Computed values

monoclinic O1 S5 Te24 Zn30 [Cm]
functional: HSEsol
ΔEf: -0.63 eV/atom

KSnP [P63mc]
functional: r²SCAN+rVV10
ΔEf: -0.47 eV/atom

Ti9V15O56 [R3]
functional: r²SCAN+U
ΔEf: -2.61 eV/atom

trigonal K1 N12 W7 [P-31m]
functional: BEEF-vdW
ΔEf: -0.19 eV/atom

Zr3Re2Si3C [P63/mcm]
functional: DFT-r2SCAN
ΔEf: -0.71 eV/atom

Ti4Ag4SiC2 [P63/mmc], no spin
functional: DFT-r2SCAN
ΔEf: -0.51 eV/atom

monoclinic Bi1 In1 O8 Sn2 Zn8 [Cm], treated as non-magnetic
functional: r²SCAN+rVV10
ΔEf: -1.23 eV/atom

Ni2GaSb [Pmn21]
functional: r²SCAN+rVV10
ΔEf: -0.24 eV/atom